Calculations on Ta/GaN(10$\bar{1}$0) (single adatom, bare surface) with r²SCAN+rVV10 (remark: this method missed its lab check on barriers; the adatom is metastable, as it's lower once it enters or rearranges the surface; it may sink or react before it hops; assumes that the spin changes freely along the path) yield an adatom migration barrier for hopping in the most favorable direction of 1.820 eV and a hopping diffusion barrier along the second easiest direction of 4.227 eV. With DFT (r2SCAN), we obtain for an unsupported nanowire of diameter 2.41 nm with its axis along [111], made of Al in Fm$\bar{3}$m (periodic cell containing 199 atoms) a fraction of bulk bonds broken in the ideal cut (bond cutoff 3.38 Å) of 12 % and a share of atoms with fewer nearest neighbours than in the bulk (ideal cut) of 39 %. With r²SCAN+rVV10, we obtain for the etch step (*Ge)SiHF2 + HF(g) + H2O(g) → *GeH + H2O(g) + SiHF3(g) (HF breaking the last Si-Ge back bond, with H2O as the proton's relay) on H-terminated Ge(111) (one H per surface Ge atom) (cell area 1.25 nm²) (remark: this method missed its lab check on barriers; a lower path may exist; other bonds change too) a ΔE‡ relative to the adsorbed reactants of 0.95 eV, a relative TS energy (separated reactants = 0) of 0.09 eV and a reverse barrier from the adsorbed products of 1.77 eV. Calculations on H_i close to the Ge(001)–Al$_2$O$_3$ boundary (1.8 Å into the amorphous Al2O3 from interface 1, the upper (001) face of Ge against Al2O3, bonded to 1 O at charge +1, bonded to 1 O at charge -1) with TASK (remark: one site in one model; shallow levels aren't counted; the H stays a proton, with its electrons on the stack's own atoms) yield a stable charge state q for E$_F$ = E$_V$ (Ge) of 1 e and a stable defect charge at the n-type limit of the Ge gap (E$_F$ = E$_{CBM}$) of -1 e. Calculations on a C atom (bonded to H and 2 C, and to 3 W of the surface) of intact adsorbed Mo(C6H6)2 on adsorbate-free W(110) (adsorbed at an areal density of 0.88/nm²) with PBEsol ΔSCF on r²SCAN+rVV10 geometries (remark: not checked against measurements; partly dissociated, with a bond stretched by over 18%) yield a core-level C 1s binding-energy shift (relative to C bonded to H, 2 C and Mo in gaseous Mo(C6H6)2, after adding the adsorbate-free surface's work function) of -0.12 eV. Calculations on the H$_\text{i}$ defect in Bi$_3$SbTe$_6$ in R$\bar{3}$m (ordered alloy, elemental reference states for all atomic chemical potentials) with r²SCAN+rVV10 with HSE06 band edges (remark: a lower state may be missing; not checked against measurements) yield an E$_{form}$ (E$_F$ at midgap) of 0.82 eV and a stable charge state q at midgap E$_F$ of 1 e. With RPBE on r²SCAN geometries, we obtain for Cd diffusion via vacancies in Sc-Al compound ScAl in Pm$\bar{3}$m (Al-substitutional, in a pair with V_Al, rich limits at Δμ$_i$ = 0 or zero vacancy formation energy, whichever is reached first, without other compounds) (remark: the same calculation in r2SCAN missed its lab check; the whole cell distorts, so it may depend on the cell's size; an upper bound; diffusion in real samples may be far faster) an activation energy of diffusion with equilibrium vacancies, Sc-rich of 2.80 eV and an activation energy of diffusion with equilibrium vacancies, Al-rich of 3.67 eV. With ωB97M-V//ωB97X-D3(BJ), we obtain for the exchange reaction BHBr$_2$(g) + SiH$_4$(g) → BH$_2$Br(g) + SiH$_3$Br(g) (remark: not checked against measurements) a heat of reaction ΔH at 298 K of -7.5 kJ mol⁻¹, a Gibbs free energy change for the reaction at 100 °C and 1 bar of -12.2 kJ mol⁻¹, a Gibbs free energy change for the reaction at 200 °C and 1 bar of -13.5 kJ mol⁻¹, a Gibbs free energy change for the reaction at 300 °C and 1 bar of -14.8 kJ mol⁻¹ and a Gibbs free energy change for the reaction at 400 °C and 1 bar of -16.1 kJ mol⁻¹.